Calculated properties

Compound & Symmetry & System & Method & Remark & Result \\
\hline
Ta3Pt4Cu & Pmmm & on the lattice of Ta3Ru4Cu & PET-MAD-S 1.6 (machine-learned potential) & without LO-TO splitting & top zone-centre optical mode 220 cm^-1 \\
Lu$_3$As$_2$S & No. 164 & lattice fixed to that of Sc$_3$As$_2$S & r²SCAN & - & phonon-induced electrical resistivity parallel to the basal plane at room temperature 13.82 μΩ cm; ρ$_c$ (phonon-limited, 300 K) 16.52 μΩ cm; e-ph coupling constant 0.238; electron mean free path λ (300 K) 13.98 nm \\
BePb$_2$SnTe$_4$ & No. 10 & - & PET-MAD-S 1.6 (machine-learned potential) & - & G$_{Hill}$ 18.33 GPa; Hill Young's modulus E$_H$ 48.01 GPa; polycrystalline Poisson's ratio ν (Hill average) 0.309; polycrystalline P-wave velocity 3.035 km/s; speed of sound (shear waves, polycrystal) 1.594 km/s; elastic-constant Debye temperature T$_D$ 170.3 K \\
BaScGeF & No. 129 & - & HSE & - & calculated band-gap energy 1.39 eV \\
Ti2MoNi & Fm-3m & - & v2-sregTM & - & average DOS within approximately ±0.2 eV of the Fermi level 0.523 states/eV per atom; average electron speed at the Fermi level 3.422 10⁵ m/s \\
ordered Mg$_{0.25}$Cd$_{0.75}$Te & No. 156 & [1$\bar{1}$00] axis strained uniaxially by +2% & HSE & - & avg. transverse strain ε$_T$ -0.649 % \\
HfNi$_4$Ga & No. 65 & - & GGA-PBEsol & without LO-TO splitting & top zone-centre optical mode 387 cm^-1 \\
BaSr$_2$H$_3$O$_3$Br$_3$ & No. 146 & - & r²SCAN & - & formation energy per atom -2.24 eV atom⁻¹ \\
SrCa$_2$Si & No. 123 & - & r²SCAN+rVV10 & - & V/N 34.3 Å^3/atom \\
Zr$_2$SiN & No. 166 & - & GGA-PBEsol & - & elastic-constant Debye temperature T$_D$ 391.3 K \\
HgBeC$_4$N$_4$S$_4$ & No. 82 & - & HSE & - & calculated E$_g$^dir 3.988 eV; harmonic mean of the directional hole effective masses 2.797 m_0 \\
Sn$_2$GePb$_5$ & No. 156 & - & PET-OMat-S (machine-learned potential) & - & formation energy per atom 0.23 eV atom⁻¹ \\
Ga$_2$TeSH$_2$ & No. 1 & - & HSE06+D3(BJ) & doubtful: the cell is unstable against strain in DFT & G$_{Hill}$ 14.21 GPa; Hill Young's modulus E$_H$ 34.19 GPa; polycrystalline Poisson's ratio ν (Hill average) 0.203 \\
BaCaN4 & C2 & -3% biaxial strain in the (001) plane & HSE & - & calculated band-gap energy 0.00 eV \\
BaAg$_2$Te$_2$ & No. 164 & - & HSE & - & formation energy per atom -0.95 eV atom⁻¹ \\
Sc2AlN3 & I4/mmm & at 3 GPa & PET-MAD-S 1.6+D3(BJ) (machine-learned potential) & without LO-TO splitting & top zone-centre optical mode 753 cm^-1 \\